Crystal; Symmetry; Theory; Result
CsNa2CrO4; I-42m, no. 121; HSE06 hybrid DFT; largest sphere-integrated Cr moment magnitude 0.80 μB
NaCuCo2F8; Cmmm, no. 65; HSE06 hybrid DFT; "largest sphere-integrated Co moment magnitude 2.97 μB; largest sphere-integrated Cu moment magnitude 0.82 μB; largest sphere-integrated F moment magnitude 0.13 μB"
RbAgBiBr6; C2, no. 5; HSE06 hybrid DFT; "largest sphere-integrated Ag moment magnitude 0.33 μB; largest sphere-integrated Br moment magnitude 0.13 μB"
Rb3Ag2NiCl9; P-3m1, no. 164; HSE06 hybrid DFT; largest sphere-integrated Ni moment magnitude 1.60 μB